Computed values

crystal & space group & case & method & remark & result \\
\hline
TaNi$_6$Cd & #123 & -3% biaxial strain parallel to (001) & SevenNet-l3i5 (machine-learned potential) & - & total energy per atom referenced to zero strain 18.60 meV/atom; mean in-plane normal stress in the tension-positive convention -8.376 GPa \\
Co$_9$Cu$_5$ & #38 & ε$_{biax}$ = +3.6% in the (001) plane, all other strains zero & PBEsol & doubtful & total energy per atom referenced to zero strain 37.78 meV/atom \\
ScHI$_2$ & #160 & +3% shear, axes [1$\bar{1}$00] and [0001] & PET-OMat-S+D3(BJ) (machine-learned potential) & - & total energy per atom referenced to zero strain 0.336 meV/atom; shear stress component 0.160 GPa \\
W4Ta3Mo9 & Pm-3m & +2.4% biaxial strain in the (110) plane & PET-OMAD-S (machine-learned potential) & - & total energy per atom referenced to zero strain 20.10 meV/atom; mean in-plane normal stress in the tension-positive convention 8.251 GPa \\
Nb2CoCu & I4/mmm & +3% uniaxial strain along [110] & MACE-MPA-0 (machine-learned potential) & - & total energy per atom referenced to zero strain 4.308 meV/atom; applied uniaxial stress (σ > 0 for tension) 2.835 GPa \\
Zr2IrNi3Si4 & P-4m2 & +1% biaxial strain in the (001) plane, other dimensions held & PET-OMat-S (machine-learned potential) & - & total energy per atom referenced to zero strain 3.170 meV/atom; mean in-plane normal stress in the tension-positive convention 3.491 GPa \\
Pd$_2$Zn$_3$ & #164 & ε$_{biax}$ = +3% in the (0001) plane, all other strains zero & SevenNet-0 (machine-learned potential) & - & total energy per atom referenced to zero strain 19.36 meV/atom; mean in-plane normal stress in the tension-positive convention 5.854 GPa \\
TaTiCo$_3$Cu & #160 & +2.4% axial strain in the [0001] direction & MACE-MPA-0 (machine-learned potential) & - & total energy per atom referenced to zero strain 5.080 meV/atom; applied uniaxial stress (σ > 0 for tension) 5.323 GPa \\
InGaS$_3$ & #36 & +2.4% biaxial strain parallel to (010) & rev-vdW-DF2 & - & total energy per atom referenced to zero strain 9.272 meV/atom; mean in-plane normal stress in the tension-positive convention 2.767 GPa \\
LiSc$_2$BiO$_6$ & #146 & ε$_{biax}$ = -2.25% in the (0001) plane, all other strains zero & PBEsol & doubtful: two programs disagree under PBEsol & total energy per atom referenced to zero strain 12.40 meV/atom \\
C$_7$H$_{11}$NO$_5$ & #2 & -2% axial strain in the [010] direction & r²SCAN+D3(BJ) & - & total energy per atom referenced to zero strain 0.174 meV/atom; applied uniaxial stress (σ > 0 for tension) -0.337 GPa \\
CaGa$_4$O$_7$ & #15 & +4.5% shear, axes [100] and [010] & PBEsol & - & total energy per atom referenced to zero strain 1.751 meV/atom; shear stress component 0.919 GPa \\
Sr3V2O8 & R-3m & +1.5% uniaxial strain along [1-100] & MACE-MPA-0 (machine-learned potential) & - & total energy per atom referenced to zero strain 0.685 meV/atom; applied uniaxial stress (σ > 0 for tension) 0.975 GPa \\
Li$_2$BaCd$_2$Ge$_2$ & #166 & +2% [1$\bar{1}$00] uniaxial strain, lateral dimensions fixed & CHGNet 0.3.0 (machine-learned potential) & - & total energy per atom referenced to zero strain 1.432 meV/atom; applied uniaxial stress (σ > 0 for tension) 1.003 GPa \\
stannite Cu$_2$HgGeS$_4$ & #121 & +2% [100] uniaxial strain, lateral dimensions fixed & PBEsol & - & total energy per atom referenced to zero strain 1.993 meV/atom; applied uniaxial stress (σ > 0 for tension) 2.039 GPa \\
SnPt2S3Se3 & P3m1 & -1.6% biaxial strain in the (0001) plane & PET-OMat-S+D3(BJ) (machine-learned potential) & doubtful: it relaxed to a cell whose proportions differ from the given one's by over 8% & total energy per atom referenced to zero strain 5.690 meV/atom; mean in-plane normal stress in the tension-positive convention -2.829 GPa \\